First-principles data

1. K2SrSnBr6 in #146, neutral Br-site vacancy (site 2 of 2), 30-atom supercell: DD-PBE0 calculated highest occupied to lowest unoccupied eigenvalue gap 2.731 eV, total spin magnetic moment of the cell 1 μB, maximum local spin moment 0.372 μB
2. dolomite-type CaB2SnO6, neutral B-site vacancy, 40-atom supercell: r2SCAN0 calculated highest occupied to lowest unoccupied eigenvalue gap 3.969 eV, total spin magnetic moment of the cell 3 μB, maximum local spin moment 0.785 μB
3. HgCrF6 in #148, Zn replacing Hg, 1 in every 4 substituted: HSE06 calculated highest occupied to lowest unoccupied eigenvalue gap 2.797 eV, total spin magnetic moment of the cell 8 μB, maximum local spin moment 1.939 μB
4. HfPt3S2Se6 in #8, neutral Se-site vacancy (site 4 of 6), 24-atom supercell: PBE0 (remark: doubtful: the run may have ended in a false, metastable or unconverged electronic or spin state) calculated highest occupied to lowest unoccupied eigenvalue gap 0.000 eV
5. Mg24CSe23 in R3: r2SCAN0 calculated highest occupied to lowest unoccupied eigenvalue gap 0.000 eV, maximum local spin moment 1.289 μB
6. Ga7P2As2Sb3 in #8, neutral Ga antisite on the As site (site 1 of 2), 42-atom supercell: LDA calculated highest occupied to lowest unoccupied eigenvalue gap 0.000 eV
7. Ge2Si in #8, In replacing Ge (next to 2 Ge and 2 Si), 1 in every 24 substituted: SCAN calculated highest occupied to lowest unoccupied eigenvalue gap 0.000 eV
8. monoclinic double perovskite Sr2CaMoO6, K replacing Sr, 1 in every 8 substituted: HSE06 calculated highest occupied to lowest unoccupied eigenvalue gap 2.164 eV, total spin magnetic moment of the cell 1 μB, maximum local spin moment 0.624 μB
9. MnB2GeO6 in #148, Si replacing B, 1 in every 8 substituted: B3LYP calculated highest occupied to lowest unoccupied eigenvalue gap 1.848 eV, total spin magnetic moment of the cell 19 μB, maximum local spin moment 4.396 μB
10. Sr2AlNbO6 in #225, Cr replacing Nb, 1 in every 4 substituted: PBEsol calculated highest occupied to lowest unoccupied eigenvalue gap 0.000 eV
11. monoclinic ZrO2, Na replacing Zr, 1 in every 8 substituted: HISS calculated highest occupied to lowest unoccupied eigenvalue gap 3.240 eV, total spin magnetic moment of the cell 3 μB, maximum local spin moment 0.868 μB
12. CsH6AsC2Se2 in #15, neutral As-site vacancy, 48-atom supercell: PBEsol calculated highest occupied to lowest unoccupied eigenvalue gap 0.610 eV
13. Cd5Hg3S8 in #156, Te replacing S (site 3 of 8), 1 in every 24 substituted: HSE12 calculated highest occupied to lowest unoccupied eigenvalue gap 1.302 eV
14. Ga4N3As in #6: LDA calculated highest occupied to lowest unoccupied eigenvalue gap 0.000 eV
15. Sc2Al3N5 in #44, neutral Al-site vacancy (site 1 of 2), 50-atom supercell: HSE06 calculated highest occupied to lowest unoccupied eigenvalue gap 1.331 eV, total spin magnetic moment of the cell 3 μB, maximum local spin moment 0.600 μB
16. Sc7CoCl12 in #148, neutral Cl self-interstitial, 40-atom supercell: r2SCAN calculated highest occupied to lowest unoccupied eigenvalue gap 0.200 eV, calculated largest energy gap near the Fermi level 0.200 eV
17. α-Zn3P2 in #137, Te replacing P (site 1 of 3), 1 in every 16 substituted: LDA calculated highest occupied to lowest unoccupied eigenvalue gap 0.000 eV
18. In6P5Sb in #156, neutral In-site vacancy (site 4 of 6), 36-atom supercell: r2SCAN (remark: doubtful: the moment doesn't fit the electron count, so bands are partly filled on this k-mesh) calculated highest occupied to lowest unoccupied eigenvalue gap 0.000 eV
19. fergusonite LuNbO4 in #15, Dy replacing Lu, dopant: Dy, 25%: DSH calculated highest occupied to lowest unoccupied eigenvalue gap 6.207 eV, total spin magnetic moment of the cell 5 μB, maximum local spin moment 4.917 μB
20. CaV2O5 in Pmmn, S substituting for O (next to 1 V), 1 in 20: PBEsol (remark: not the ground state) calculated highest occupied to lowest unoccupied eigenvalue gap 0.028 eV
21. chalcopyrite CuInTe2, W replacing In, 1 in every 8 substituted: r2SCAN calculated highest occupied to lowest unoccupied eigenvalue gap 0.040 eV
22. GaAl6BN8 in #216, neutral B antisite on the N site (next to 1 B), 32-atom supercell: PBEsol calculated highest occupied to lowest unoccupied eigenvalue gap 0.000 eV
23. SnTeS4 in #31, Bi replacing Te, 1 in every 4 substituted: HSE06+D3(BJ) calculated highest occupied to lowest unoccupied eigenvalue gap 0.000 eV, maximum local spin moment 0.095 μB
24. In4N3As in P3m1, neutral N vacancy (site 2 of 3), 32-atom cell: HSE06 calculated highest occupied to lowest unoccupied eigenvalue gap 0.000 eV